Simulation summary

InP (F-43m) with S on 1.56% of the P sites (3.1×10²⁰ cm⁻³), periodic array of neutral dopants, at the undoped r2SCAN+rVV10 lattice, no spin-orbit coupling | LAK on r2SCAN geometries (remark: the same calculation in HSE06 missed its lab check) | Burstein–Moss shift of the undoped host at the same electron concentration in the rigid-band approximation 0.810 eV | m*e,opt of the undoped host in the RBA at matched carrier density 0.280 m_0 | rigid-band unscreened plasma energy of the pristine host at equal electron density 1.23 eV
heavily doped GaAs (F-43m) with 1.56% substitution of As by Si ([Si] = 3.4×10²⁰ cm⁻³), periodically doped with neutral impurities, r2SCAN cell parameters from before doping, excluding SOC | r2SCAN (remark: the same calculation in HSE06 missed its lab check) | rigid-band blue shift of the absorption edge of the undoped host at the same hole density 0.284 eV | m_opt (pristine host, rigid-band model, equal hole density) 0.396 m_0 | unscreened ħω_p (undoped host, rigid bands, same hole concentration) 1.09 eV
heavily doped InAs (F-43m) with 3.12% substitution of As by Te ([Te] = 5.6×10²⁰ cm⁻³), periodically repeated neutral impurity, at the pure host's r2SCAN+rVV10 lattice constants, SOC not included | r2SCAN (remark: the same calculation in HSE06 missed its lab check; the sampled k-points may miss some valleys) | increase in the absorption threshold energy on adding the same number of electrons to the undoped host in jellium 1.417 eV | electron optical mass in the jellium-doped pure host at equal carrier density 0.237 m_0 | bare plasma energy of the jellium-doped host at the same electron density 1.80 eV
Zn-site-doped ZnO (P63mc, [Si]/([Si]+[Zn]) = 6.25%, N_Si = 2.6×10²¹ cm⁻³), periodically doped with neutral impurities, r2SCAN cell parameters from before doping, excluding SOC | TASK on r2SCAN geometries (remark: the same calculation in HSE06 missed its lab check) | Burstein–Moss shift of the undoped host at the same electron concentration in the rigid-band approximation 2.733 eV | m*e,opt of the undoped host in the RBA at matched carrier density 0.668 m_0 | rigid-band unscreened plasma energy of the pristine host at equal electron density 3.31 eV
heavily doped InP (F-43m) with 3.12% substitution of In by Si ([Si] = 6.1×10²⁰ cm⁻³), periodically repeated neutral impurity, at the pure host's r2SCAN+rVV10 lattice constants, SOC not included | r2SCAN (remark: the same calculation in HSE06 missed its lab check) | Burstein–Moss shift of the undoped host at the same electron concentration in the rigid-band approximation 0.995 eV | m*e,opt of the undoped host in the RBA at matched carrier density 0.271 m_0 | rigid-band unscreened plasma energy of the pristine host at equal electron density 1.77 eV
O-site-doped ZnO (P63mc, [F]/([F]+[O]) = 6.25%, N_F = 2.6×10²¹ cm⁻³), periodically doped with neutral impurities, r2SCAN cell parameters from before doping, excluding SOC | TASK on r2SCAN geometries (remark: the same calculation in HSE06 missed its lab check) | Burstein–Moss shift of the undoped host at the same electron concentration in the rigid-band approximation 1.948 eV | m*e,opt of the undoped host in the RBA at matched carrier density 0.559 m_0 | rigid-band unscreened plasma energy of the pristine host at equal electron density 2.55 eV
heavily doped InAs (F-43m) with 3.7% substitution of In by Sn ([Sn] = 6.6×10²⁰ cm⁻³), periodically repeated neutral impurity, at the pure host's r2SCAN+rVV10 lattice constants, SOC not included | LAK on r2SCAN geometries (remark: the same calculation in HSE06 missed its lab check; the sampled k-points may miss some valleys) | increase in the absorption threshold energy on adding the same number of electrons to the undoped host in jellium 1.323 eV | electron optical mass in the jellium-doped pure host at equal carrier density 0.253 m_0 | bare plasma energy of the jellium-doped host at the same electron density 1.90 eV
Ge-substituted R3m InGaZnO₄ (Ga-site fraction 6.25%, dopant density 7.7×10²⁰ cm⁻³), layered Ga/Zn ordering, periodically repeated neutral impurities, r2SCAN lattice of the pure host crystal, spin-orbit coupling not included | TASK on r2SCAN geometries (remark: the same calculation in HSE06 missed its lab check) | Burstein–Moss shift of the undoped host at the same electron concentration in the rigid-band approximation 0.922 eV | m*e,opt of the undoped host in the RBA at matched carrier density 0.402 m_0 | rigid-band unscreened plasma energy of the pristine host at equal electron density 1.62 eV
R3m-phase InGaZnO₄ doped on the In site at Si/(Si + In) = 25 at.% (3.1×10²¹ Si atoms/cm³), layered Ga/Zn ordering, periodically repeated neutral impurities, r2SCAN lattice of the pure host crystal, spin-orbit coupling not included | r2SCAN (remark: the same calculation in HSE06 missed its lab check) | Burstein–Moss shift of the undoped host at the same electron concentration in the rigid-band approximation 1.984 eV | m*e,opt of the undoped host in the RBA at matched carrier density 0.659 m_0 | rigid-band unscreened plasma energy of the pristine host at equal electron density 2.53 eV
heavily doped InP (F-43m) with 1.56% substitution of P by Si ([Si] = 3.1×10²⁰ cm⁻³), periodically repeated neutral impurity, at the pure host's r2SCAN+rVV10 lattice constants, SOC not included | r2SCAN (remark: the same calculation in HSE06 missed its lab check) | upward shift of the absorption onset energy 0.141 eV | hole optical effective mass 0.550 m_0 | bare plasma energy 0.877 eV
ZnO (P63mc) with Zr on 1.39% of the Zn sites (5.9×10²⁰ cm⁻³), periodic array of neutral dopants, at the undoped r2SCAN lattice, no spin-orbit coupling | TASK on r2SCAN geometries (remark: the same calculation in HSE06 missed its lab check) | Burstein–Moss shift of the undoped host at the same electron concentration in the rigid-band approximation 1.281 eV | m*e,opt of the undoped host in the RBA at matched carrier density 0.460 m_0 | rigid-band unscreened plasma energy of the pristine host at equal electron density 1.88 eV
heavily doped InAs (F-43m) with 1.56% substitution of In by Mg ([Mg] = 2.8×10²⁰ cm⁻³), periodically repeated neutral impurity, at the pure host's r2SCAN+rVV10 lattice constants, SOC not included | r2SCAN (remark: the same calculation in HSE06 missed its lab check) | upward shift of the absorption onset energy 0.279 eV | hole optical effective mass 0.479 m_0 | bare plasma energy 0.894 eV